Simulation summary

r2SCAN+rVV10 run on Mn at the coincidence interface of Ir(111) with two sheets of graphene, one solute atom per 0.83 nm², matched at 13:16 surface cells, rotated by 13.9°, graphene strained by -0.5% and -0.5% (remark: not checked against measurements; an idealized interface, with no sites tried inside the graphene) finished: free-surface segregation energy from a substitutional site in bulk Ir (negative if bound) (solute on the graphene fracture surface) = 3.87 eV